crystal; symmetry; case; theory; remark; result
4H-SiC; -; complex of H at an interstitial site and vanadium at the Si position, on the quasi-cubic site of Si, net spin 1 μB at charge -1 and 2 μB at charge -2; DD-r²SCAN; such values missed their lab check; "relaxation energy in charge state -1, from the equilibrium geometry of charge state -2 0.36 eV; SHR in charge state -1, from the geometry of charge state -2 4.1; ħω_eff, charge state q = -1, along the -1/-2 configuration coordinate 79 meV; relaxation energy in charge state -2, from the equilibrium geometry of charge state -1 0.36 eV; SHR in charge state -2, from the geometry of charge state -1 4.2; ħω_eff, charge state q = -2, along the -1/-2 configuration coordinate 77 meV"
alpha-Al2O3; R-3c; interstitial Cu, net spin 1 μB at charge +2 and 0 μB at charge +1; DD-r²SCAN; such values missed their lab check; "relaxation energy in charge state +2, from the equilibrium geometry of charge state +1 1.56 eV; SHR in charge state +2, from the geometry of charge state +1 19; ħω_eff, charge state q = +2, along the +2/+1 configuration coordinate 75 meV; relaxation energy in charge state +1, from the equilibrium geometry of charge state +2 1.57 eV; SHR in charge state +1, from the geometry of charge state +2 20; ħω_eff, charge state q = +1, along the +2/+1 configuration coordinate 74 meV"
bixbyite In₂O₃; No. 206; Rh_In, on the In site with 6 O neighbours at a mean 2.18 Å, net spin 1 μB at charge +1 and 0 μB at charge 0; DD-r²SCAN; such values missed their lab check; "relaxation energy in charge state +1, from the equilibrium geometry of charge state 0 0.69 eV; SHR in charge state +1, from the geometry of charge state 0 13; ħω_eff, charge state q = +1, along the +1/0 configuration coordinate 50 meV; relaxation energy in charge state 0, from the equilibrium geometry of charge state +1 0.74 eV; SHR in charge state 0, from the geometry of charge state +1 14; ħω_eff, charge state q = 0, along the +1/0 configuration coordinate 49 meV"
alpha-quartz SiO₂; No. 154; (Hᵢ + Zr_Si) complex, net spin 1 μB at charge 0 and 0 μB at charge -1, in a metastable form at charge -1; r²SCAN; "one charge is never the lowest (negative U); such values missed their lab check"; "relaxation energy in charge state 0, from the equilibrium geometry of charge state -1 2.85 eV; relaxation energy in charge state -1, from the equilibrium geometry of charge state 0 2.49 eV"
c-Si; -; (Se_Si + Pt_Si) complex, net spin 1 μB at charge +1 and 2 μB at charge 0; DD-r²SCAN; "the spin is unsure; such values missed their lab check"; "relaxation energy in charge state +1, from the equilibrium geometry of charge state 0 0.13 eV; SHR in charge state +1, from the geometry of charge state 0 6.0; ħω_eff, charge state q = +1, along the +1/0 configuration coordinate 21 meV; relaxation energy in charge state 0, from the equilibrium geometry of charge state +1 0.12 eV; SHR in charge state 0, from the geometry of charge state +1 5.9; ħω_eff, charge state q = 0, along the +1/0 configuration coordinate 20 meV"
anatase (TiO₂); -; Mg_Ti, net spin 2 μB at charge +2 and 1 μB at charge +1; DD-r²SCAN; "the same atoms are lower as another defect; from an extrapolated curve; such values missed their lab check"; "relaxation energy in charge state +2, from the equilibrium geometry of charge state +1 1.25 eV; SHR in charge state +2, from the geometry of charge state +1 27"
wurtzite ZnO; -; vanadium at the Zn position, net spin 0 μB at charge +3 and 1 μB at charge +2; HSE; such values missed their lab check; "relaxation energy in charge state +3, from the equilibrium geometry of charge state +2 1.07 eV; SHR in charge state +3, from the geometry of charge state +2 25; ħω_eff, charge state q = +3, along the +3/+2 configuration coordinate 39 meV; relaxation energy in charge state +2, from the equilibrium geometry of charge state +3 1.16 eV; SHR in charge state +2, from the geometry of charge state +3 27; ħω_eff, charge state q = +2, along the +3/+2 configuration coordinate 39 meV"
HfZrO₄; No. 7; Si_Hf, net spin 0 μB at charge 0 and 1 μB at charge -1, in a metastable form at charge -1; HSE; "it has rearranged away from the named sites; from an extrapolated curve; such values missed their lab check"; "relaxation energy in charge state -1, from the equilibrium geometry of charge state 0 0.95 eV; SHR in charge state -1, from the geometry of charge state 0 22"
beta-Ga₂O₃; No. 12; P_O, on the O site with 3 Ga neighbours at a mean 1.87 Å, net spin 1 μB at charge +2 and 0 μB at charge +1, in a metastable form at charge +2; HSE; "one charge is never the lowest (negative U); such values missed their lab check"; "relaxation energy in charge state +2, from the equilibrium geometry of charge state +1 0.98 eV; SHR in charge state +2, from the geometry of charge state +1 25; ħω_eff, charge state q = +2, along the +2/+1 configuration coordinate 31 meV; relaxation energy in charge state +1, from the equilibrium geometry of charge state +2 1.17 eV; SHR in charge state +1, from the geometry of charge state +2 29; ħω_eff, charge state q = +1, along the +2/+1 configuration coordinate 35 meV"
cubic diamond (C); -; (V_C + B_C) complex, net spin 1 μB at charge 0 and 2 μB at charge -1; HSE; such values missed their lab check; "relaxation energy in charge state 0, from the equilibrium geometry of charge state -1 0.15 eV; SHR in charge state 0, from the geometry of charge state -1 2.2; ħω_eff, charge state q = 0, along the 0/-1 configuration coordinate 69 meV; relaxation energy in charge state -1, from the equilibrium geometry of charge state 0 0.15 eV; SHR in charge state -1, from the geometry of charge state 0 2.2; ħω_eff, charge state q = -1, along the 0/-1 configuration coordinate 68 meV"